Simulation summary

At the r²SCAN ΔSCF on r²SCAN+rVV10 geometries level, a Cl atom (in CH3Cl2Si; bonded to Si, and to Hf of the surface; one of 2 alike) of reacted SiMeCl3 (split into CH3Cl2Si (on Hf and O) and Cl (on Hf)) on bare ($\bar{1}$11) surface of monoclinic HfO$_{2}$ (at a coverage of 0.76/nm²) (remark: not checked against measurements; other products may be lower) shows a core-level Cl 2p3/2 binding-energy shift (relative to Cl bonded to Si in gaseous SiMeCl3) of -0.70 eV, an initial-state part of the Cl 2p3/2 shift (relative to Cl bonded to Si in gaseous SiMeCl3) of 0.63 eV and a final-state (screening) part of the Cl 2p3/2 shift (relative to Cl bonded to Si in gaseous SiMeCl3) of -1.33 eV. At the PBEsol ΔSCF on r²SCAN+rVV10 geometries level, a Cl atom (bonded to Ta; Cl-Ta 2.25 Å) of intact adsorbed TaCl5 on α-cristobalite SiO$_{2}$(101) slab with single (Q3) silanols at a coverage of 4.9 nm⁻² (at a coverage of 0.61/nm²) (remark: not checked against measurements) shows a core-level Cl 2p3/2 binding-energy shift (relative to Cl bonded to Ta in gaseous TaCl5, a mean over 5 such atoms) of -0.70 eV. According to HSE06 ΔSCF on r²SCAN+rVV10 geometries, a Cl atom (in Cl4Ta; bonded to Ta; accepting an H bond from O; one of 4 alike) of the adsorbed product of the step O-H* + TaCl5 → O-TaCl4* + HCl on hydroxyl-terminated α-Al$_{2}$O$_{3}$(0001) at a bridging OH coverage of 15.3 nm⁻² (at a coverage of 0.73/nm²) (remark: not checked against measurements; the product may have lower forms) has a core-level Cl 2p3/2 binding-energy shift (relative to Cl bonded to Ta in gaseous TaCl5, a mean over 5 such atoms) of -3.55 eV. According to HSE06 ΔSCF on r²SCAN+rVV10 geometries, a Cl atom (bonded to P and In of the surface) of reacted ClF3 (split into Cl (on In and P), 2 × F (on In) and F (on P)) on clean InP(110) (at a coverage of 0.68/nm²) (remark: not checked against measurements; other products may be lower) has a core-level Cl 2p3/2 binding-energy shift (relative to Cl bonded to 3 F in gaseous ClF3) of -8.26 eV. According to RPBE ΔSCF on r²SCAN+rVV10 geometries, a Cl atom (bonded to W) of intact adsorbed WCl5 on pristine rhodium (111) substrate (at a coverage of 1.01/nm²) (remark: not checked against measurements; includes a rearrangement of the slab; may be in another magnetic state; at best metastable, as a reacted form is lower; a charge-transfer final state, so the main line may lie higher) has a core-level Cl 2p3/2 binding-energy shift (relative to Cl bonded to H in gaseous HCl, after adding the adsorbate-free surface's work function) of -4.72 eV. According to HSE06 ΔSCF on r²SCAN+rVV10 geometries, a Cl atom (in Cl2HHfO; bonded to Hf; accepting an H bond from O; one of 2 alike) of the adsorbed product of the step O-HfCl3* + H2O → O-HfCl2(OH)* + HCl (earlier: HfCl4 binds at O-H and loses Cl as HCl) on hydroxylated m-ZrO$_{2}$(001) at a bridging OH coverage of 7.5 nm⁻² (at a coverage of 0.93/nm²) (remark: not checked against measurements; the product may have lower forms) has a core-level Cl 2p3/2 binding-energy shift (relative to Cl bonded to Hf in gaseous HfCl4) of -2.86 eV. At the HSE06 ΔSCF on r²SCAN+rVV10 geometries level, a Cl atom (in Cl3Ti; bonded to Ti; accepting 2 H bonds from N; one of 2 alike) of the adsorbed product of the step N-H* + TiCl4 → N-TiCl3* + HCl on AlN(10-10), with one NH2 on each top Al and one H on each top N (coverage 1.08 per nm²) (remark: not checked against measurements; the product may have lower forms) shows a core-level Cl 2p3/2 binding-energy shift (relative to Cl bonded to Ti in gaseous TiCl4) of -4.00 eV. At the PBEsol ΔSCF on r²SCAN+rVV10 geometries level, a Cl atom (in Cl3Si; bonded to Si, and to Zn of the surface) of the adsorbed product of the step SiCl3* → SiCl2* + Cl* (earlier: Si2Cl6 dissociates at its bond to SiCl3; SiCl3 = trichlorosilyl) on pristine (10$\bar{1}$0)-oriented slab of wurtzite-phase ZnO (at a coverage of 0.75/nm²) (remark: not checked against measurements; the product may have lower forms) shows a core-level Cl 2p3/2 binding-energy shift (relative to Cl bonded to Si in gaseous Si2Cl6) of -1.79 eV.